Simulation summary

crystal  symmetry  functional  calculated band gap [eV]
hexagonal CsBr2F  P-6m2  DD-r²SCANH with spin-orbit coupling  4.97